DFT results

1. NiPd₄ (space group I4/mmm, no. 139), neutral missing Ni atom (v_{Ni}), Ni-rich limit: DFT-r2SCAN formation energy of the unrelaxed defect 1.17 eV, Δμ_tot -0.7 μ_B
2. BeS₁₋ₓSeₓ (x = 0.108) (space group F4̄3m, no. 216), configurationally random alloy: DFT-HSE06 theoretical band-gap energy 3.95 eV
3. stibnite (antimony sulfide), O incorporated on the S sublattice (O_{S}), 4c position, (x, y, z) = (0.2, 0.25, 0.31): r2SCAN+rVV10 with HSE06 band edges emission bandwidth at room temperature for hole capture by a center of charge -2 0.41 eV
4. La₃Co₂B₂N₃(110) slab (space group I4/mmm, no. 139), top layer half a plane of Co, then La₃B₂N₃: DFT-r2SCAN outward displacement of the outermost Co atoms relative to the slab centre -0.27 Å
5. Sc₃SbSe₂(133̄) slab (space group C2/c, no. 15), top layer Sc₃SbSe₂, then Sc₃SbSe₂: DFT-r2SCAN WF 3.44 eV
6. Mg₆SeS₅ (space group C2/m, no. 12), missing S atom (v_{S}), 4g (0, 0.33, 0): r2SCAN with HSE06 band edges (remark: further charges may be stable) number of unpaired electrons in the +2 charge state 0.00, number of unpaired electrons in the +1 charge state 1, number of unpaired electrons in the 0 charge state 0.00
7. (CoₓNi₁₋ₓ)₂MnGa (x = 0.25) (space group Fm3̄m, no. 225), configurationally random alloy: DFT-r2SCAN volume per atom 12.0 Å³/atom
8. CrH₂P₃O₁₀·2H₂O (space group P2/c, no. 13): r2SCAN+U+rVV10 distance between the nearest hydrogen and oxygen atoms 0.97 Å, distance between the nearest phosphorus and oxygen atoms 1.50 Å, distance between the nearest chromium and oxygen atoms 1.95 Å
9. beta-tellurium dioxide, Cu interstitial (Cuᵢ): r2SCAN+rVV10 with HSE06 band edges (remark: further charges may be stable) E(+2/+1) - E_VBM 1.33 eV, E_CBM - E(+2/+1) 1.97 eV, E(+1/-1) - E_VBM 2.76 eV, E_CBM - E(+1/-1) 0.54 eV
10. Ag2MgSiS4 (space group I-4), self-trapped hole: DFT-r2SCAN (remark: no self-trapped carrier was found) polaron stabilization energy 0.00 eV
11. CdZn₄Se₄S(010) slab (space group Imm2, no. 44), top layer Se, then Zn and CdS, from the bulk band edges: DFT-HSE06 VBM depth below vacuum 6.39 eV
12. wurtzite zinc oxide (space group P6₃mc, no. 186), pair made of S incorporated on the O sublattice and interstitial Zn (S_{O}–Znᵢ): DFT-HSE06 magnetic moment (q = +2) 0 μ_B